Simulation summary

According to PBEsol+D3(BJ), Cs₂Ca₂AsBi (space group #99) has a formation energy of -0.8 eV per atom.

According to hybrid DFT (HSE06), Sr2ZnO3 (space group Imm2) has a formation energy of -2.3 eV per atom.

According to DFT (r2SCAN), SnC7Si4 (space group P1) has a formation energy of 0.6 eV per atom.

According to PET-OMAD-S (machine-learned potential), Ca₃MgC₄N₈ (space group #166) has a formation energy of -0.9 eV per atom.

At the DFT (LDA) level, BaCF (space group #12) (remark: doubtful: it includes the strain energy of another functional's geometry) shows a formation energy of -1.9 eV per atom.

According to MS-B86bl, Cd₃Zn₃S₂Se₄ (space group #156) has a formation energy of -0.6 eV per atom.

At the DFT (r2SCAN) level, Cu₃AuZn₄ (space group #123) shows a formation energy of -0.1 eV per atom.

At the DFT (PBEsol) level, MoSi2-type Ti₂Pd shows a formation energy of -0.5 eV per atom.